First-principles data

low-density a-InGaZnO4 model with ρ = 4.75 g·cm⁻³, H atom (of a hydroxyl; nearest O at 1.000 and 1.70 Å; its O has Ga at 1.87 Å (which has 4 O), Ga at 1.90 Å (4 O)) at interstitial H (charge +1; as a hydroxyl; nearest metals Ga at 2.5 Å, Ga at 2.5 Å, Zn at 2.6 Å, In at 2.9 Å and In at 3.2 Å) / LAK on r²SCAN geometries (remark: such values missed their lab check, which had only other elements; a learned potential made the glass; the structure isn't a minimum in HSE06) / ²H C_Q: 0.192 MHz / electric field gradient asymmetry parameter: 0.12
reaction Ru(chd)(CO)3* → Ru(cyclo[CH2CHCHCHCHCH])(CO)3* + H* on Ru(0001) precovered with 5.0 O per nm², 1.59 nm² cell, chd: 1,3-cyclohexadiene / RPBE//rev-vdW-DF2 (remark: the barrier may be too high, as the path starts above the reactants' lowest state; it binds differently on the clean surface) / ΔETS relative to the clean surface (gas-phase reference for both): 1.20 eV
vacancy-compensated Ga-doped ZrO2 in the antipolar Pbca structure, 6.25% Ga on cation sites, 1.56% V_O on O sites, 0 GPa, Zr30Ga2O63 quasirandom supercell, single configuration / HSE06 on r²SCAN+rVV10 geometries (remark: not checked against measurements) / energy difference from the polar Pca2_1 phase, E − E(Pca2_1): 11.8 meV per formula unit
decomposition of SiH2Cl* to SiHCl* and H* on the Sc/Si-terminated (010) surface of ScSi indexed with c < a < b / rev-vdW-DF2 (remark: not checked against measurements) / energy change of the surface reaction, each species adsorbed on its own: 0.10 eV
decomposition of surface-bound CCHCHO to surface-bound CCHCO and hydrogen adatom on Cu(111) / harmonic transition-state theory on RPBE//rev-vdW-DF2 / log10 of the rate constant of the forward reaction in s⁻¹ at 200 °C: 1.7 / log10 of the rate constant of the forward reaction in s⁻¹ at 300 °C: 3.8 / log10 of the rate constant of the forward reaction in s⁻¹ at 400 °C: 5.2 / log10 of the backward rate constant in site⁻¹ s⁻¹ at 300 °C and unit coverages: 7.2
clean Si(111)-2×2 with adatoms, reaction NH3(g) → NH2* + H* (dissociative adsorption; NH2 goes to the Si adatom and H to the Si rest atom) at an adatom and the nearest rest atom (bare Si and bare Si), 1.54 nm² surface cell / transition-state theory on RPBE//r²SCAN+rVV10 (remark: r2SCAN+rVV10 missed its lab check on barriers; a spin crossing wasn't calculated) / common logarithm of the reaction rate in s⁻¹ per open site under 1 Torr of reactant gas at 400 °C: 1.0 / common logarithm of the reaction rate in s⁻¹ per open site under 1 Torr of reactant gas at 600 °C: 1.3 / common logarithm of the reaction rate in s⁻¹ per open site under 1 Torr of reactant gas at 800 °C: 1.5 / common logarithm of the reaction rate in s⁻¹ per open site under 1 Torr of reactant gas at 1000 °C: 1.7
low quartz (SiO2), Pt interstitial, in the q = +2 charge state / r2SCAN / Bader charge on a single O atom at 3.3 Å from the defect centre: -1.61 e / Bader charge on a single Si atom at 3.3 Å from the defect centre: 3.22 e / Bader charge on a single O atom at 3.4 Å from the defect centre: -1.61 e / Bader charge on a single Si atom at 3.4 Å from the defect centre: 3.23 e / Bader charge on a single O atom at 3.6 Å from the defect centre: -1.61 e
the aqueous cleavage of the Si-O bond of SiF3-OB(OH)3⁻ (a cluster model of borosilicate glass) by F⁻, 3 further explicit waters, etchant at 1 mol/L, associative path / PBE0-D3(BJ)/SMD//B3LYP-D4 (remark: this method missed its lab check; continuum solvation is poor at so high a charge) / activation free energy at 25 °C (largest rise from the reactants or any earlier minimum): 49.1 kJ/mol / log10 k (Eyring, per bond, k in s⁻¹, 25 °C, 1 M etchant): 4.2